{"compound": "rhombohedral Cu1 Y1 Zn4", "space_group": "R3m", "method": "SevenNet-l3i5 (machine-learned potential)", "formation energy from the elements [eV per atom]": -0.2}
{"compound": "4H-Ag", "space_group": "P63/mmc", "system": "+2% biaxial strain in the (0001) plane, other dimensions held", "method": "HSE06", "minimum optical phonon frequency ω_min at the Γ point (imaginary modes negative) [cm^-1]": 43.62}
{"compound": "ScSe", "space_group": "P-6m2", "method": "optB88-vdW", "density of states within about 0.2 eV of the Fermi energy [states/eV per atom]": 1.468, "average electron speed at the Fermi level [10⁵ m/s]": 2.114}
{"compound": "rhombohedral As2 S2 Se1", "space_group": "R-3m", "method": "r²SCAN+D3(BJ)", "remark": "doubtful", "electron effective mass [m₀]": 0.19}